{"compound": "Ga7AlP6As2", "space_group": "Cmm2", "system": "Si atom occupying an As lattice site, 1 in 4", "method": "SevenNet-l3i5+D3(BJ) (machine-learned potential)", "substitutional energy [eV]": 1.05}
{"compound": "famatinite Cu3SbS4", "method": "r2SCAN+rVV10", "D(E) averaged from about 0.4 eV below to about 0.4 eV above EF [states/eV per atom]": 0.228}
{"compound": "AcCN2F", "space_group": "P21/m", "system": "neutral C self-interstitial, 40-atom cell", "method": "TM", "remark": "doubtful: the run may have ended in a false, metastable or unconverged electronic or spin state", "theoretical largest energy gap near the Fermi level [eV]": 1.901, "theoretical E_gap (HOMO-LUMO) [eV]": 0.744}
{"compound": "Ba5ZnIn2", "system": "(010) film, about 7 Å thick (on the ordered crystal's own axes), with Sr for the outermost Ba", "method": "optB88-vdW", "D(E) averaged from about 0.2 eV below to about 0.2 eV above EF [states/eV per atom]": 0.775}
{"compound": "BaHf4S8", "space_group": "R-3m", "system": "neutral S vacancy (site 1 of 2), 26-atom cell, from the pure elements", "method": "r²SCAN", "energy of formation [eV]": 4.52}
{"compound": "MgPd2", "space_group": "Pnma", "system": "(001) surface, 16.2 Å film", "method": "MGGAC", "work function [eV]": 4.12}
{"compound": "KNa2YI6", "space_group": "R3", "method": "EV93", "theoretical largest energy gap near the Fermi level [eV]": 3.713, "theoretical E_gap (HOMO-LUMO) [eV]": 3.713}
{"compound": "Zr4RhCo", "space_group": "I422", "method": "r2SCAN+SOC", "D(E) averaged from about 0.4 eV below to about 0.4 eV above EF [states/eV per atom]": 1.119}
{"compound": "WIr3", "system": "(100) film, about 9 Å thick ({0001} on the underlying hexagonal axes), with Co for the outermost Ir", "method": "r²SCAN", "D(E) averaged from about 0.2 eV below to about 0.2 eV above EF [states/eV per atom]": 0.696, "spin polarization near the Fermi level [%]": -27.95, "maximum site-projected spin moment [Bohr magnetons]": 1.744}
{"compound": "GaAl6P4As3", "space_group": "R3m", "system": "neutral As vacancy (site 1 of 3), 42-atom cell", "method": "LDA", "remark": "doubtful: the moment doesn't fit the electron count, so bands are partly filled on this k-mesh", "theoretical largest energy gap near the Fermi level [eV]": 0.654, "theoretical E_gap (HOMO-LUMO) [eV]": 0.000}
{"compound": "MoNi2Cu(110) surface", "space_group": "P4/mmm", "system": "3.7 Å film", "method": "LDA", "remark": "doubtful", "work function [eV]": 5.01}
{"compound": "Pd5Cu5B2", "space_group": "F-43m", "system": "neutral O interstitial defect, 24-atom cell", "method": "HISS", "D(E) averaged from about 0.4 eV below to about 0.4 eV above EF [states/eV per atom]": 0.220}